DFT results

Calculations on orthorhombic Ni₆Zn₅In [Immm] with DFT-r2SCAN yield a Bader partial charge averaged over Ni sites of -0.25 e, a Bader partial charge averaged over Zn sites of 0.23 e and a Bader partial charge averaged over In sites of 0.39 e. Calculations on orthorhombic BaSr₅Mg₆ [Cmmm] with DFT-r2SCAN yield a C44 of 19.3 GPa, a C55 of 19.2 GPa and a C66 of 5.4 GPa. Calculations on hexagonal Zr₃Co₂RhGa₃ [P-62m] with DFT-r2SCAN yield a V/N of 16.0 Å³ per atom. With DFT-r2SCAN, we obtain for tetragonal Pt₅AgGe [P4/mmm] a spectral width of the indefinite-permittivity range of 0.00 eV and a mean ε2 over 800–2500 nm (interband only, no Drude term) of 43. With DFT-r2SCAN, we obtain for hexagonal Ta₂Fe₃Ga [P6₃/mmc] a magnitude of the Ta spin magnetic moment with spin-orbit coupling of 0.20 μB and a magnitude of the Fe spin magnetic moment with spin-orbit coupling of 2.24 μB. Calculations on Y3RhPt2In3 [P-62m] with DFT-r2SCAN yield a Rh–In nearest-neighbor distance of 2.73 angstrom, a Pt–In nearest-neighbor distance of 2.89 angstrom and an Y–Pt nearest-neighbor distance of 3.01 angstrom. Calculations on tetragonal HfZr₂AgN [P4/mmm] with DFT-r2SCAN yield a CIELAB lightness L* of 76, an a* coordinate in CIELAB color space of 2, a b* value of -1 and a CIELAB chroma C* of 2. Calculations on triclinic ZnIn₂Se₂S₂ [P1] with r2SCAN+rVV10 yield a ΔE_hull of 18 meV per atom, an atomisation energy per atom of 3.42 eV/atom and a crystallographic density Dx of 4.86 g/cc. With r2SCAN+rVV10, we obtain for monoclinic KLaGeS₄ [P2₁] a hole effective mass along the b axis of 0.29 m₀, an effective mass of holes at 3° to the a-axis of 3.8 m₀ and an effective mass of holes at 3° to the ab-plane normal of 27 m₀. With DFT-r2SCAN, we obtain for tetragonal La₂Cu₃AgAs₄ [P-4m2] a N(EF) of 0.13 per eV per atom. With r2SCAN+rVV10, we obtain for monoclinic NaCdInCl₄ [P2₁/m] a Cd–Cl nearest-neighbor distance of 2.46 angstrom, a Na–Cl nearest-neighbor distance of 2.77 angstrom and an In–Cl nearest-neighbor distance of 2.98 angstrom. Calculations on triclinic RbAg₂OsBr₈ [P-1] with DFT-HSE06 yield a calculated energy band gap of 0.19 eV. With DFT-r2SCAN, we obtain for orthorhombic YRuGa₄ [Pmma] a formation energy per atom of -0.56 eV/atom. Calculations on triclinic Mn₂FeMoO₆ [P1] with r2SCAN+U yield an electron density-of-states effective mass of 2.9 m₀, an electron effective density of states (Nc) at 300 K of 1.2e+20 per cm³, an energy separation to the next conduction band of the same spin of 0.11 eV, a ΔE from CBM to opposite-spin CBM of 0.87 eV, an effective mass of a hole (m*h) of 3.7 m₀ and a hole density-of-states effective mass of 3.4 m₀. Calculations on triclinic C₂₀H₁₄Br₄N₆O₆ [P-1] with r2SCAN+rVV10 yield a formation energy per atom of -0.17 eV/atom. With DFT-r2SCAN, we obtain for tetragonal MgZn₂F₆ [P4₂/mnm] a ∂Eg/∂p of 23.8 meV/GPa, a calculated V(dE_g/dV) of -2.67 eV, a calculated V(∂Eg^dir/∂V) of -1.97 eV and a bulk modulus of 112 GPa. With DFT-HSE06, we obtain for hexagonal Rb₄K₂BiAs [P-6m2] a calculated energy band gap of 0.43 eV. Calculations on Sr4Sb2N [I4/mmm] with r2SCAN+rVV10 yield a maximum ρλ over the transport axes of 73.7 ×10⁻¹⁶ Ω m² and a spin polarisation of the current of -19 %. With r2SCAN+rVV10, we obtain for C11H10O2 [P21] a H–O nearest-neighbor distance of 0.99 angstrom, a C–H nearest-neighbor distance of 1.08 angstrom, a C–O nearest-neighbor distance of 1.36 angstrom and a nearest-neighbour C–C distance of 1.37 angstrom. With DFT-r2SCAN, we obtain for monoclinic Ca₂Ir₂Sn₂B [C2/m] a V/N of 21.4 Å³ per atom. Calculations on orthorhombic Y₆Al₂Sn [Immm] with DFT-r2SCAN yield a magnetic moment per atom of 0.00 Bohr magnetons per atom. With DFT-HSE06, we obtain for tetragonal Cu₆FeTiSe₈ [P-42m] a calculated energy band gap of 0.00 eV. Calculations on tetragonal Zr₅SnSi₂ [I4/mcm] with DFT-r2SCAN yield a nearest-neighbour Si–Si distance of 2.58 angstrom, a Zr–Si nearest-neighbor distance of 2.76 angstrom and a Zr–Sn nearest-neighbor distance of 3.00 angstrom. Calculations on Li2CeNpSe4 [P2/m] with DFT-r2SCAN yield a magnetic moment per atom of 0.62 Bohr magnetons per atom.